DFT results

crystal  system  functional  remark  result
fivefold site of GaF3(01-12)  ligand transfer F* + SiCl3(CH3) → Cl* + SiFCl2(CH3), which hands Cl to a top Ga atom (originally bonded to 5 F), surface area of 2.01 nm² per cell  rev-vdW-DF2//r2SCAN+rVV10  not checked against measurements  energy of the most strongly bound state found (relative to the separated reactants) -1.37 eV
InF3(01-12)  ligand transfer F* + HBr → Br* + HF, which hands Br to a top In atom (originally bonded to 6 F), 1.17 nm² cell  RPBE//r2SCAN+rVV10  not checked against measurements  energy of the most strongly bound state found (relative to the separated reactants) -1.08 eV; reaction energy (from the most strongly bound state found to the separated products) 0.71 eV